Calculated properties

crystal & space group & method & RMS atomic displacement (Al, a axis, 298 K) [Å] & rms vibrational amplitude of Al in the b direction at 298 K [Å] & 298 K rms displacement ⟨u_c²⟩^(1/2) of aluminum atoms [Å] & RMS atomic displacement (As, a axis, 298 K) [Å] & rms vibrational amplitude of As in the b direction at 298 K [Å] & 298 K rms displacement ⟨u_c²⟩^(1/2) of arsenic atoms [Å] \\
\hline
Al$_3$AsSe$_3$ & No. 8 & r2SCAN+rVV10 & 0.100 & 0.099 & 0.100 & 0.089 & 0.093 & 0.092 \\